Computed values

Formula	Symmetry	Theory	Result
YAu2Zn3	P6/mmm	r²SCAN	V_zz at the Y nucleus 7.13 ×10²¹ V/m²; quadrupole asymmetry parameter for yttrium 0.00; V_zz at the Zn nucleus 4.18 ×10²¹ V/m²; quadrupole asymmetry parameter for zinc 0.97; Zn quadrupolar coupling constant C_Q (absolute value) 12.3 MHz; position of the highest-frequency peak in the zinc NQR spectrum 3.28 MHz
KBaAg2Te4	I4mm	r2SCAN+rVV10	plasma frequency 4.48 eV; rms Fermi velocity ⟨v_F²⟩^(1/2) 9.93 ×10⁵ m/s; λ × ρ_0 32.7 ×10⁻¹⁶ Ω m²; minimum plasma energy ħω_p 0.14 eV; largest intraband plasma frequency 5.48 eV; resistivity scaling figure of merit ρλ for the best axis 21.8 ×10⁻¹⁶ Ω m²
Ni2PdSb6	P-31m	r²SCAN	ρλ figure of merit along the worst transport axis 25.8 ×10⁻¹⁶ Ω m²
K2PbNb2O7	I4/mmm	r²SCAN	mean Bader charge on potassium atoms 0.85 e; mean Bader charge on lead atoms 1.46 e; mean Bader charge on niobium atoms 2.85 e; mean Bader charge on oxygen atoms -1.27 e